We ran rev-vdW-DF2 on atomic H adsorbed on Si-terminated MnP-type RhSi(011) (axes b < a < c) precovered with 17.7 F per nm² (1.58 nm² cell) (remark: the surface itself rearranges; the layer rearranges into a lower form than its reference; an adsorbed state may be short-lived; the layer has a lower arrangement that the search missed; may include a further rebuilding of the surface) and found that its nearest surface Rh distance from adsorbate H is 1.58 angstrom.